Simulation summary

## reaction intermediate of GaF$_3$ + Al(CH$_3$)$_2$Cl → GaClF$_2$ + Al(CH$_3$)$_2$F (ligand exchange, gas phase), singlet, both breaking and forming bonds present
r²SCAN-D4//ωB97X-D3(BJ) results
remark: not checked against measurements
enthalpy at 298 K relative to the separated reactants: -193.9 kJ/mol

## Si, $\mathrm{C_{i}}$–$\mathrm{In_{Si}}$ center, charge 0, spin 1/2, about Cs symmetry, nucleus: C with 3 Si at 1.80 to 1.83 Å, part of the defect and with the most spin
PBEsol on HSE06 geometries results
remark: sensitive to the k-mesh
net spin on the atom (in its Voronoi cell): 0.208 electrons

## ligand substitution reaction [Co(NH$_3$)$_4$(H$_2$O)$_2$]³⁺ + NH$_3$ → [Co(NH$_3$)$_5$(H$_2$O)]³⁺ + H$_2$O in water
r²SCAN-D4/SMD//B3LYP-D4 with 12 explicit outer waters results
remark: the same calculation in ωB97M-V/SMD missed its lab check; the method's mean absolute error on like measurements is 1.9 log units
log10 of the binding constant at 25 °C: 4.0

## wz-AlN:Li,Ti with 8.33% Li and 16.7% Ti as percentages of all cation sites, 0 GPa, Al$_{36}$Ti$_8$Li$_4$N$_{48}$ quasirandom supercell, single configuration, one polar domain
r²SCAN results
remark: not checked against measurements
elastic constant C11: 332 GPa
elastic constant C12: 131 GPa
elastic constant C13: 113 GPa
elastic constant C33: 261 GPa
elastic constant C44: 103 GPa

## dissociation of adsorbed HCO into CO* and H* on Si-terminated Mo$_3$Si(110)
harmonic transition-state theory on r²SCAN+rVV10//rev-vdW-DF2 results
remark: the same calculation in rev-vdW-DF2 missed its lab check on barriers; the saddle is mainly another motion than the bond's breaking
log10 of the forward rate constant in s⁻¹ (200 °C): 8.5
log10 of the forward rate constant in s⁻¹ (300 °C): 9.5
log10 of the forward rate constant in s⁻¹ (400 °C): 10.2
log10 of the backward rate constant in s⁻¹ (300 °C, per site at unit coverages): 2.8

## silanol-terminated SiO$_2$ (α-cristobalite, (101) face) with 4.9 single ≡Si–OH sites per nm², surface O atom (bonded to Si, and to Al of the adsorbate; 0.3 Å below the adsorbate-free surface's top heavy atom) beside the adsorbed product of the step O-AlMe(OiPr)* + O3 → O-Al(OiPr)(CH2-OOOH)* (earlier: AlMe2(OiPr) monomer binds at O-H and loses Me as CH4), adsorbate coverage of 0.61 per nm²
r²SCAN on r²SCAN+rVV10 geometries results
remark: the product may have lower forms
Bader charge of O (ground state): -1.62 e
Bader charge of O (with the core hole, counting its charge): -0.89 e

## In-doped polar orthorhombic ZrO$_2$ (Pca2₁) with In on 6.25% of cation sites and charge-compensating vacancies on 1.56% of O sites, single-domain (001) epitaxial film at -2% in-plane biaxial strain, single Zr$_{30}$In$_2$O$_{63}$ SQS, 1 ∥ long axis, 3 ∥ polarization defined relative to the fluorite phase
LDA results
remark: not checked against measurements
piezoelectric constant e31: -0.42 C/m²
piezoelectric constant e32: -1.65 C/m²
piezoelectric constant e15: 0.09 C/m²
piezoelectric constant e24: 0.89 C/m²

## amorphous indium gallium zinc oxide with an atomic ratio of In:Ga:Zn = 3:1:1, O atom (bonded to 3 In and 1 Zn; 3.72 Å from the defect) at interstitial H (charge +1; as a hydroxyl; nearest metals In at 2.6 Å, In at 2.6 Å, In at 3.0 Å, Ga at 3.2 Å and In at 3.8 Å)
HSE06 on r²SCAN geometries results
remark: such values missed their lab check; a learned potential made the glass
quadrupole coupling C_Q of ¹⁷O: -2.08 MHz

## amorphous InGaZnO4 of low density (4.75 g/cm³), O atom (bonded to 2 In and 1 Ga; 3.61 Å from the defect) at an O vacancy holding one H (charge +1; as H on metal; the missing O was bonded to 2 In and 1 Zn; nearest metals In at 1.7 Å, In at 2.4 Å, Ga at 3.1 Å, Zn at 3.3 Å and In at 3.6 Å)
HSE06 on r²SCAN geometries results
remark: such values missed their lab check; a learned potential made the glass
quadrupole coupling C_Q of ¹⁷O: 4.87 MHz

## interstitial H in amorphous In-Ga-Zn oxide (In:Ga:Zn = 1:3:2), charge -1, with H bonded to Zn at 1.65 Å, Zn at 1.69 Å, and 2.53 Å from the nearest O
r²SCAN results
remark: a learned potential made the glass; this method's wavenumbers just missed their lab check
highest harmonic wavenumber of H: 1760 cm-1
Bader charge of H: -0.45 e

## amorphous indium gallium zinc oxide with an atomic ratio of In:Ga:Zn = 5:1:6, Zn atom (bonded to 3 O; 3.23 Å from the defect) at an O vacancy (charge 0; the missing O was bonded to 1 In, 1 Ga and 1 Zn; nearest metals Ga at 1.5 Å, Zn at 1.7 Å, In at 2.4 Å, Zn at 3.2 Å and In at 3.7 Å)
HSE06 on r²SCAN geometries results
remark: such values missed their lab check; a learned potential made the glass
quadrupole coupling C_Q of ⁶⁷Zn: 52.1 MHz

## amorphous SiBCN with 8 at.% H (Si$_{28}$B$_{24}$N$_{54}$C$_8$H$_{10}$ model), one N2 molecule
PBE0-D3(BJ) on r²SCAN+rVV10 geometries results
remark: not checked against measurements; the glass is a bond-switching model; for the intact gas, which may also react with the glass; in some cells what the saddle joins is unconfirmed, or the top is approximate, as no saddle converged, or counted from a lower form of the glass
barrier to permeation (highest point of the easiest path through the glass, relative to the free gas, median over 5 cells): 1.23 eV

## polar orthorhombic (Pca21) Hf0.5Zr0.5O2 with Y on 6.25% of the cation sites and Ta on 6.25% of the cation sites, (001) film at +2% biaxial strain, one quasi-random Hf14Zr14Y2Ta2O64 cell
LDA results
remark: not checked against measurements
mean static permittivity (at fixed strain): 25.6
static permittivity normal to the film (at fixed strain): 25.2
mean optical permittivity: 5.34
static permittivity along the long axis a (at fixed strain): 22.0
static permittivity along b (at fixed strain): 29.4
static permittivity along the polar axis c (at fixed strain): 25.2

## oxidation of the Si–H bond in the silicon cluster model Si(SiH$_3$)(OH)$_2$–H by HO$_2$⁻ in aqueous solution, 3 additional explicit water molecules, 1 M etchant, stepwise oxidation
ωB97M-V/SMD//B3LYP-D4 results
remark: this method missed its lab check
Gibbs energy barrier at 25 °C (largest rise from the reactants or any minimum reached first): 63.9 kJ/mol
log10 of the Eyring rate per bond in s⁻¹ (25 °C, 1 mol/L of etchant): 1.6
log10 of the second-order Eyring rate constant per bond in L mol⁻¹ s⁻¹ (25 °C, dilute limit): 4.4

## sapphire (Al$_2$O$_3$), $\mathrm{N_{O}}$–$\mathrm{C_{Al}}$ center, charge -1, spin 1/2, about C1 symmetry, nucleus: O with 1 C at 1.44 Å and 3 Al at 1.95 to 2.12 Å, 1.44 Å from the atom with the most spin
HSE06 results
remark: this charge is never the stable one
isotropic ¹⁷O hyperfine coupling a: -15.2 MHz
axial ¹⁷O hyperfine coupling b (A∥ = a + 2b): -10.3 MHz
quadrupole coupling eQVzz/h of ¹⁷O: -8.58 MHz
field-gradient asymmetry η: 0.29
net spin on the atom (in its Voronoi cell): 0.052 electrons
net s spin on the atom (in its PAW sphere): 0.001 electrons

## amorphous indium gallium zinc oxide with an atomic ratio of In:Ga:Zn = 1:4:1, O atom (bonded to 1 In, 1 Ga and 2 Zn at 1.84 to 2.17 Å), defect-free, melt-quenched sample 1
LAK on r²SCAN geometries results
remark: such values missed their lab check; a learned potential made the glass
quadrupole coupling C_Q of ¹⁷O: -3.05 MHz

## an extra O atom in amorphous Ta2N, in one cell, at the highest saddle of the easiest endless path, with nearby atoms Ta 1.95, Ta 2.00, Ta 2.00 Å away, without zero-point energy
RPBE on rescaled r²SCAN geometries results
remark: not checked against measurements; the glass itself settled at a site, which makes this unsure; a most stable site has a host atom moved to another place, and a lower one may have been missed; for H in metallic glasses such barriers are mostly above the measured ones; a learned potential made the glass
activation energy of diffusion: 2.03 eV

## gaseous GeMe2(iPr), name: isopropyldimethylgermanium
ωB97M-V//ωB97X-D3(BJ) results
Ge 4p share of the extra electron's orbital in the relaxed anion: 56 %
Ge 4s share of the extra electron's orbital in the relaxed anion: 18 %
C 2p share of the extra electron's orbital in the relaxed anion: 12 %
H 1s share of the extra electron's orbital in the relaxed anion: 8 %
root-mean-square radius of the extra electron's orbital in the relaxed anion: 2.0 Å

## Cu-decorated Σ9 (221)[1$\bar{1}$0] symmetric tilt grain boundary in fcc Rh, Rh-site substitution, solute areal density 4.62 nm⁻²
r²SCAN results
shortest Cu-Rh distance: 2.60 Å
shortest Cu-Cu distance: 2.69 Å
Bader charge of the Cu solute: 0.22 e
expansion normal to the boundary, relative to the clean one: -0.06 Å

## amorphous indium gallium zinc oxide with an atomic ratio of In:Ga:Zn = 10:1:1, O atom (bonded to 3 In and 1 Zn; 3.20 Å from the defect) at an O vacancy holding two H (charge +2; as one H on metal and a hydroxyl; the missing O was bonded to 2 In, 1 Ga and 1 Zn; nearest metals In at 2.1 Å, Zn at 2.2 Å, In at 2.2 Å, Ga at 2.4 Å and Ga at 3.7 Å)
LAK on r²SCAN geometries results
remark: such values missed their lab check; a learned potential made the glass
quadrupole coupling C_Q of ¹⁷O: -1.62 MHz

## second transition state in the aqueous cleavage of the Si-H bond of Si(OH)3-H by HF2⁻, 3 further explicit waters, etchant at 1 mol/L, associative path; at this point: Si-H breaks and H transfer
B3LYP-D4/C-PCM results
Si-H distance (bond to the leaving group): 1.777 Å
magnitude of the imaginary frequency: 592 cm-1

## monoclinic HfO$_2$ [P2$_1$/c, monoclinic], $\mathrm{Hf_{i}}$ defect, charge +1, spin 1/2, about C1 symmetry, nucleus: Hf with 7 O at 2.04 to 2.25 Å, 5.26 Å from the atom with the most spin
r²SCAN on HSE06 geometries results
net spin on the atom (in its Voronoi cell): 0.007 electrons

## amorphous indium gallium zinc oxide with an atomic ratio of In:Ga:Zn = 3:2:1, Ga atom (bonded to 5 O at 1.81 to 2.01 Å), defect-free, melt-quenched sample 1
LAK on r²SCAN geometries results
remark: such values missed their lab check; a learned potential made the glass; the sign means little, as η is near 1
quadrupole coupling C_Q of ⁷¹Ga: 22.9 MHz

## clean Co(0001) surface, inhibitor layer of 3-hexyne (bound by hexyne → C6H9* + ½ H2), A = 1.47 nm², θ = 0.7 molecules nm⁻²
r²SCAN+rVV10 results
mean length of the C-Co bonds to the surface: 2.05 Å
mean Bader charge of a molecule's largest adsorbed fragment: -0.75 e
change in the cell's dipole moment from the uninhibited surface (positive if its positive end points outward): 0.55 e Å

## clean Ru(0001) surface, inhibitor layer of 3-hexyne (bound by hexyne → C6H9* + ½ H2), supercell area of 1.57 nm²
rev-vdW-DF2//r²SCAN+rVV10 results
remark: r2SCAN+rVV10 missed its lab check on layers' densities and losses
saturation coverage (until sites run out or further molecules gain over 2.0 eV less than the first): 3.2 molecules per nm²

## *SiBrI$_3$ → *SiI$_3$ + *Br on C54-TiSi$_2$(111) (Si-terminated)
RPBE//rev-vdW-DF2 results
remark: only an estimate, as no saddle converged; the reactant is unbound in this method, so this means little
activation barrier from the adsorbed reactant: 0.14 eV

## gaseous CF3O⁺, triplet, much stretched, cation of: trifluoromethoxy radical
ωB97X-D3(BJ) results
remark: DFT may falsely share the charge between the ion's pieces
Hirshfeld charge on each F atom: 0.09 e
Hirshfeld charge on the C atom: 0.44 e
Hirshfeld charge on the O atom: 0.28 e
Hirshfeld spin population on each F atom: 0.00
Hirshfeld spin population on the C atom: 0.01
Hirshfeld spin population on the O atom: 2.00

## first transition state in the aqueous cleavage of the Si-N bond of Si(NH2)2-NH in the ring Si(NH2)2NH(SiH2NH) (a cluster model of silicon nitride) by HF, 3 further explicit waters, etchant at 1 mol/L, associative path; at this point: Si-F forms
B3LYP-D4/C-PCM results
Si-N distance (bond to the leaving group): 1.725 Å
magnitude of the imaginary frequency: 99 cm-1
Si-F distance (forming bond): 2.677 Å
angle between the forming bond and the bond to the leaving group: 166 degrees

## loss of one H atom from adsorbed CH$_3$NC(CH$_3$)NCH$_2$ to the Al/Rh-terminated RhAl(110) surface, leaving CH$_3$NC(CH$_3$)NCH* and H*
harmonic transition-state theory on optB88-vdW//rev-vdW-DF2 results
remark: the same calculation in rev-vdW-DF2 missed its lab check on barriers
log10 of the forward rate constant in s⁻¹ (200 °C): 5.9
log10 of the forward rate constant in s⁻¹ (300 °C): 7.2
log10 of the forward rate constant in s⁻¹ (400 °C): 8.1
log10 of the backward rate constant in s⁻¹ (300 °C, per site at unit coverages): 7.6
log10 of the reaction probability per collision from the gas (300 °C): 0.0

## NH$_2$/NH-terminated β-Si$_3$N$_4$(0001) with 6.0 NH$_2$ nm⁻² and 6.0 NH nm⁻², C atom (in C4H8O; bonded to 2 H and 2 C; one of 2 alike) of reacted butanal (turned into C4H10NO (with NH2 from the slab, on Si)), adsorbate coverage of 0.67 per nm²
r²SCAN on r²SCAN+rVV10 geometries results
remark: other products may be lower
Bader charge of C (ground state): 0.09 e
Bader charge of C (with the core hole, counting its charge): -1.08 e
adsorbate's gain of Bader electrons with the core hole (which overstates the charge transfer): 0.12

## elementary step NHN* + * → N$_2$* + H* on Cu(111)
harmonic transition-state theory on optB88-vdW//rev-vdW-DF2 results
remark: the same calculation in rev-vdW-DF2 missed its lab check on barriers; the saddle is mainly another motion than the bond's breaking
log10 of the forward rate constant in s⁻¹ (200 °C): 9.4
log10 of the forward rate constant in s⁻¹ (300 °C): 10.2
log10 of the forward rate constant in s⁻¹ (400 °C): 10.7
log10 of the backward rate constant in s⁻¹ (300 °C, per site at unit coverages): -6.5

## O on N's site in a stack of orthorhombic Hf0.5Zr0.5O2 between TiN(111) electrodes with 5.6 more O per nm², 3.5 Å deep in the electrode from interface 1, site with 6 Ti nearest neighbours, areal density 6.3×10¹³ cm⁻²
LAK results
remark: one site in one model
Bader charge of the O atom: -1.47 e